Task: estimate the harmonic transition-state theory on rev-vdW-DF2 result for the reaction Rh(acac)(cod)* → Rh(CH3C(O)CHC(CH2)O)(cod)* + H* on Rh(111) precovered with 5.1 O per nm² (1.57 nm² cell, acac: acetylacetonate, cod: 1,5-cyclooctadiene) (remark: this method missed its lab check on clean surfaces' barriers; any barrier to entering the layer is left out; may be too fast, as any rise to the separated fragments isn't counted).
Answer: log₁₀ of the reaction probability per gas-surface collision at 300 °C, without blocking by the layer 0.0

Task: estimate the LAK with a full core hole on r2SCAN geometries result for an O atom (neighbours Ga at 1.90 Å (which has 4 O), Ga at 1.95 Å (5 O), Ga at 2.01 Å (5 O), Zn at 2.03 Å (5 O)) in amorphous Ga-Zn-O with Ga:Zn = 5:1 (defect-free, quenched sample 1, 1 eV broadening, energy scale calibrated to ZnO's measured peak) (remark: such values missed their lab check; a learned potential made the glass).
Answer: leading-edge position of the O K-edge XAS at σ_abs = 0.25 Mb 533.37 eV, centroid energy of the O K-edge absorption spectrum between 528 and 548 eV 539.02 eV, O K-edge XAS peak position (1st of 3 peaks) 535.1 eV, hν at the 2nd of 3 O K-edge absorption maxima 537.4 eV and E_peak (O K-edge absorption, peak 3 of 3) 540.7 eV

Q: What does rev-vdW-DF2//r2SCAN+rVV10 give for the reaction Si-H* + InCl3 → Si-InCl2* + HCl (ligand exchange on a hydrogen-ended surface) on Si(100)-2×1 slab with the dangling bond of every dimer atom saturated by one H (1.18 nm² cell) (remark: not checked against measurements; a higher saddle may lie on the way; other bonds change too)?
A: The forward barrier from the adsorbed state is 0.94 eV, the E_TS relative to the separated reactants is 0.25 eV, the ΔE‡_rev (adsorbed products → TS) is 0.70 eV and the overall E_a (max. rise from any state to a later state, incl. desorption) is 0.94 eV.

Q: What does RPBE//r2SCAN+rVV10 give for the etch reaction CuCl(s) + Hhfac(g) → Cu(hfac)(g) + HCl(g) of crystalline CuCl (F-43m) (remark: only r2SCAN+rVV10 has a lab check's verdict)?
A: The energy change of the overall reaction per etched atom is 1.49 eV.

Task: estimate the HISS result for Hf on In's site next to interstitial O in InGaZnO4 (P2/m) (with its cations ordered, on the In site with 6 O neighbours at a mean 2.19 Å, net spin 1 μB at charge 0 and 0 μB at charge -1) (remark: one charge is never the lowest (negative U)).
Answer: mass-weighted displacement ΔQ between charge states 0 and -1 3.52 amu^½ Å and maximum ionic displacement between the 0 and -1 charge states 0.23 Å

Task: estimate the optB86b-vdW on r2SCAN geometries result for a Si interstitial defect (Si_i) in molybdenum monocarbide (MoC) (No. 187) (remark: not checked against measurements).
Answer: solution energy of Si relative to bulk Si 4.60 eV

Task: estimate the HSE06 hybrid DFT result for Sb substituting for Si (Sb_Si) in sinoite (disilicon dinitride oxide) (net spin 0 μB at charge +1 and 1 μB at charge 0).
Answer: trap level E_t − E_v (+1/0) 3.16 eV and trap depth E_c − E_t (+1/0) 3.43 eV

Q: What does harmonic transition-state theory on RPBE//rev-vdW-DF2 give for N2H4(a) → NH2NH(a) + H(a) on the Ir(211) surface with a preadsorbed fluorine density of 12.8 atoms/nm² (1.09 nm² cell) (remark: any barrier to entering the layer is left out)?
A: The log₁₀ of the reaction probability per gas-surface collision at 300 °C, without blocking by the layer is 0.0.

Q: What does r2SCAN-D4/SMD//B3LYP-D4 give for the aqueous Si-N bond-breaking etch reaction between two HF molecules and the Si(NHSiH3)F2-NHSiH3 cluster model of SiN_x (3 further explicit waters, etchant at 1 mol/L, its parts already together, associative path) (remark: this method missed its lab check)?
A: The Gibbs free energy change from the isolated reactants to the fifth transition state, which involves 2 hydrogen transfers, at 25 °C is -49.5 kJ/mol, the ΔG(INT5, adduct) at 25 °C relative to separated reactants is -64.4 kJ/mol, the relative free energy of TS6 (Si-N scission, 25 °C, isolated reactants = 0) is -21.7 kJ/mol and the free energy of the product complex with respect to the isolated reactants at 25 °C is -89.1 kJ/mol.

Q: What does r2SCAN meta-GGA give for Mg-for-Ti substitution at the (113) twin boundary of C54-TiSi2 (2.79 solute atoms per nm², with a the shortest axis and c the longest) (remark: the solute changed the boundary's structure)?
A: The d_min(Mg-Si) is 2.67 Å, the d_min(Mg-Ti) is 2.93 Å, the net atomic charge of the Mg solute from Bader analysis is 1.57 e and the normal expansion relative to the clean grain boundary is 0.12 Å.

Q: What does r2SCAN meta-GGA give for O_i defect in amorphous In-Ga-Zn oxide, cation ratio In:Ga:Zn = 3:1:2 (remark: a learned potential made the glass; not checked against measurements; it may sooner change its charge at some sites; a lower hop is often missed; the sites that gave a value needn't be typical)?
A: The standard deviation over sites of the lowest single-hop barrier (charge -2, the spare oxide ion moves on) is 0.35 eV.

Task: estimate the HSE06 hybrid DFT result for vanadium substituting for Sb in antimonselite (diantimony triselenide) (on the 4c site with 5 Se neighbours at a mean 2.84 Å) (remark: a charge may not be stable; this method missed its lab check).
Answer: lower end of the stable charge-state range -2 e

Task: estimate the HSE06 hybrid DFT result for Al on Zr's site next to interstitial H in HfZrO4 (Pc) (polar orthorhombic phase, Hf and Zr in alternate (001) planes, charge +1, spin 1/2, about C1 symmetry, nucleus: O with 1 Al at 1.97 Å, 2 Hf at 2.16 to 2.27 Å and 1 Zr at 2.39 Å, 2.53 Å from the atom with the most spin) (remark: a lower, rearranged state exists).
Answer: isotropic part of the ¹⁷O hyperfine tensor -3.87 MHz, ¹⁷O anisotropic HFCC A_aniso (A∥ = A_iso + 2A_aniso) -3.72 MHz, ¹⁷O NQCC -1.32 MHz, asymmetry parameter η 0.07, atomic spin population (Voronoi partitioning) 0.019 electrons and s-orbital spin population in the atom's PAW sphere 0.001 electrons

Q: What does DD-PBE0 on r2SCAN+rVV10 geometries give for perovskite BaTiO3 with 2 Na for Ba and 2 Nb for Ti in 8 formula units (one quasi-random cell, stress-free, space group Cm) (remark: not checked against measurements)?
A: The theoretical VBM–CBM gap is 3.58 eV.

Task: estimate the optB88-vdW//rev-vdW-DF2 result for Co(CH3C(O)CC(CH3)O)(acac) adsorbed on Co/Si-terminated CoSi2(110) (acac: acetylacetonate) (remark: the same calculation in rev-vdW-DF2 missed its lab check).
Answer: formation energy relative to Co(s), CH4(g), H2O(g) and H2(g) 8.76 eV

Task: estimate the ωB97M-V//r2SCAN+rVV10 result for HBr adsorbed on fluorinated monoclinic ZrO2(001) with 7.5 bridging F per nm² (coverage 0.93 per nm², reacted: split into Br (on Zr) and H (on O), 1 Br-H bond opened) (remark: not checked against measurements; other products may be lower).
Answer: adsorption energy with surface reaction, referenced to the gas-phase molecule (exothermic negative) -1.38 eV

Task: estimate the PBEsol on HSE06 geometries result for the vacancy-Mg pair (V_O–Mg_Ti) in antiferrodistortive strontium titanium trioxide (charge +1, spin 1/2, on the O site with 4 Sr and 2 Ti at a mean 2.49 Å, about C1 symmetry, nucleus: Sr with 12 O at 2.63 to 2.93 Å, 2.89 Å from the atom with the most spin) (remark: this charge is never the stable one; some of the distortion may be the host's own; the isotropic part lacks core polarization).
Answer: isotropic ⁸⁷Sr hyperfine coupling constant 1.76 MHz and axial hyperfine constant b(⁸⁷Sr) (with A∥ = a + 2b) 0.07 MHz

Q: What does LAK on r2SCAN geometries give for an O atom (bonded to 2 Ga and 1 Zn; 3.80 Å from the defect) at interstitial H (charge +1; as a hydroxyl; nearest metals Zn at 2.5 Å, Ga at 2.6 Å, In at 2.6 Å, Ga at 2.8 Å and Ga at 2.8 Å) in amorphous In-Ga-Zn oxide (In:Ga:Zn = 1:4:1) (remark: such values missed their lab check; a learned potential made the glass; includes a lasting rearrangement of the glass)?
A: The NQCC C_Q for ¹⁷O is 4.95 MHz.

Q: What does PBEsol on r2SCAN geometries give for Be_Ta in a-TaB2 (mean over sites) (remark: not checked against measurements; a learned potential made the glass; some hops end in hardly any well; only 2 sites gave a value; sites were chosen for an easy hop of the host's atom)?
A: The migration barrier into a neighboring Ta vacancy is 0.52 eV.

Q: What does r2SCAN meta-GGA give for a F interstitial defect (F_i) in hafnium diboride (HfB2) (No. 191) (most stable site, F next to 3 Hf and 8 B, F taken from F2 gas) (remark: not checked against measurements)?
A: The solution energy without ZPE correction is 3.08 eV and the ZPE-corrected solution energy is 3.15 eV.

Task: estimate the DFT-LDA result for monoclinic (P21/c) HfO2 with S on 3.12% of the anion sites (stress-free, Hf32O62S2 cell) (remark: not checked against measurements).
Answer: ε_∞ (mean) 5.26

Task: estimate the LAK on r2SCAN geometries result for an H atom (of a hydroxyl; nearest O at 0.986 and 1.88 Å; its O has In at 2.23 Å (which has 6 O), In at 2.38 Å (5 O), In at 2.59 Å (5 O)) at interstitial H (charge -1; as a hydroxyl; nearest metals In at 2.5 Å, In at 2.6 Å, In at 2.8 Å, In at 2.9 Å and In at 3.0 Å) in am-In2O3 (remark: such values missed their lab check, which had only other elements; a learned potential made the glass; it may ionize in a larger cell; metals trap two of the electrons, and in HSE06 such forms are almost never as stable as charge +1; includes a lasting rearrangement of the glass).
Answer: ²H NMR quadrupolar coupling parameter C_Q 0.231 MHz and electric field gradient asymmetry parameter 0.07

Task: estimate the HSE06 hybrid DFT result for vacancy-compensated Ho-doped HfO2 (monoclinic, P21/c) with 12.5% Ho on cation sites and 3.12% vacancies on O sites (stress-free, one quasi-random Hf28Ho4O62 cell) (remark: not checked against measurements).
Answer: min(a_pc, b_pc, c_pc) 5.173 Å, intermediate axis length of the pseudocubic unit cell 5.200 Å and longest edge of the pseudocubic cell 5.329 Å

Task: estimate the ωB97M-V/SMD//B3LYP-D4 result for the aqueous cleavage of the Al-P bond of Al(OH)2(H2O)-PH2 (a cluster model of AlP) by H3PO4 (3 further explicit waters, etchant at 1 mol/L, a path on which the metal first binds the new group) (remark: this method missed its lab check; the metal has fewer neighbors than in many solids, so may react far more easily than its film; the metal may hold too few waters; ωB97M-V's barriers on metals are below measured ones).
Answer: gas-phase electronic energy term in the Gibbs free energy barrier ΔG‡ at 25 °C 120.4 kJ/mol, implicit-solvent correction to the activation free energy at 25 °C -69.3 kJ/mol, zero-point energy contribution to the Gibbs free energy of activation at 25 °C -17.8 kJ/mol, thermal enthalpy contribution to the Gibbs free energy of activation at 25 °C 1.4 kJ/mol and ΔG‡ − ΔH‡ at 25 °C (entropic term, −TΔS‡) -2.5 kJ/mol

Q: What does r2SCAN meta-GGA give for an additional N atom in a-Ti35Al15N50 (in one cell, at the highest saddle of the easiest endless path, with nearby atoms Al 1.87, Ti 1.87, Ti 2.30, Ti 2.36 Å away, without zero-point energy) (remark: not checked against measurements; an unconverged hop may be higher; exchange with the host's own atoms wasn't searched, and may be easier; for H in metallic glasses such barriers are mostly above the measured ones; a learned potential made the glass)?
A: The activation energy for permeation per atom relative to N2 gas is 1.64 eV and the E_a,diff is 3.62 eV.

Q: What does HSE06 hybrid DFT give for Hf on Al's site next to Hf on Al's site in alpha-Al2O3 (R-3c) (charge -1, spin 1/2, about Ci symmetry, nucleus: O with 3 Al at 1.83 to 1.97 Å and 1 Hf at 2.07 Å, 2.07 Å from the atom with the most spin, mean of 2 alike)?
A: The oxygen-17 hyperfine interaction tensor eigenvalue closest to zero is 1.72 MHz, the ¹⁷O principal hyperfine coupling constant (middle by magnitude) is 1.92 MHz, the ¹⁷O HFC principal value A_ii (greatest in magnitude) is -7.50 MHz and the core correction A_1c to the ¹⁷O Fermi-contact hyperfine coupling is 1.69 MHz.

Task: estimate the harmonic transition-state theory on r2SCAN+rVV10//rev-vdW-DF2 result for the surface step MoOF4* + B* → MoOF3* + BF* on an Mo(110) slab carrying 23.2 preadsorbed B atoms per nm² (1.12 nm² cell) (remark: the same calculation in rev-vdW-DF2 missed its lab check on clean surfaces' barriers; the barrier may be too high, as the path starts above the reactants' lowest state; the barrier may be too low, as DFT didn't follow the whole path; DFT didn't follow the whole path; may be too fast, as any rise to the separated fragments isn't counted).
Answer: base-10 logarithm of the per-site forward rate constant in s⁻¹ at 200 °C and unit coverages 2.0, base-10 logarithm of the per-site forward rate constant in s⁻¹ at 300 °C and unit coverages 3.9 and base-10 logarithm of the per-site forward rate constant in s⁻¹ at 400 °C and unit coverages 5.3

Task: estimate the RPBE ΔSCF on r2SCAN+rVV10 geometries result for a C atom (in C14H17Ru; bonded to H, 2 C and Ru, and to Ru of the surface; one of 2 alike) of the adsorbed product of the step Ru(EtCp)2 → C14H17Ru* + H* (Ru(EtCp)2 dissociates at a C-H bond of an ethyl's CH3) on clean Ru(0001) (coverage 0.99 per nm²) (remark: not checked against measurements; the product may have lower forms).
Answer: core-level C 1s binding-energy shift (relative to C bonded to H, 2 C and Ru in gaseous Ru(EtCp)2, the lower in binding energy of 2 such, after adding the adsorbate-free surface's work function) 0.25 eV

Q: What does rev-vdW-DF2 give for Cu(cyclo[CH2CH2CHCHCH2CHCHCH])(hfac) adsorbed on Al/Cu-terminated θ-CuAl2(101) (hfac: hexafluoroacetylacetonate) (remark: a bond is so stretched that an adsorbate may be little more than its pieces)?
A: The minimum Cu(ads)-Cu(surf) bond distance is 2.45 Å, the minimum adsorbate–surface Cu–Al distance is 2.56 Å, the minimum adsorbate–surface C–Al distance is 2.08 Å, the minimum adsorbate–surface O–Al distance is 1.76 Å, the minimum adsorbate–surface C–Cu distance is 2.04 Å and the largest C-C bond length inside the adsorbate is 1.54 Å.

Task: estimate the r2SCAN-D4/SMD//B3LYP-D4 result for aqueous-phase scission of the indium–oxygen bond in InF2(H2O)-OIn(OH)2(H2O) (a molecular model for In2O3) by H2O2 (whose oxygen–oxygen bond stays intact) (3 further explicit waters, etchant at 1 mol/L, a path on which the metal first binds the new group) (remark: this method missed its lab check; includes the metal's uptake of water; the metal may hold too few waters; forms with a further bridge, which can be much lower, were left out).
Answer: relative Gibbs energy of the pre-reactive complex (25 °C, separated reactants as zero) -86.3 kJ/mol, first transition-state free energy referenced to the reactants at infinite separation (indium–oxygen bond formation, 25 °C) -60.9 kJ/mol, ΔG(INT1) at 25 °C relative to separated reactants (scissile bond intact, incoming non-water ligand coordinated to the metal) -83.1 kJ/mol, ΔG of the second intermediate vs. separated reactants (bond intact, new ligand other than H2O on the metal, 25 °C) -82.2 kJ/mol and free energy of the product complex with respect to the isolated reactants at 25 °C -62.6 kJ/mol

Q: What does r2SCAN meta-GGA give for a Zn atom (bonded to 4 O at 1.95 to 2.12 Å) in amorphous Ga-Zn-O with Ga:Zn = 1:2 (defect-free, quenched sample 4) (remark: such values missed their lab check; a learned potential made the glass)?
A: The electric quadrupole interaction constant C_Q(⁶⁷Zn) is 30.4 MHz and the electric field gradient asymmetry parameter is 0.55.

Task: estimate the r2SCAN meta-GGA result for indium mononitride (InN) (No. 186) (wurtzite structure, in shear on (10-10) along [-12-10], other stresses relaxed).
Answer: linear-elastic shear modulus 57 GPa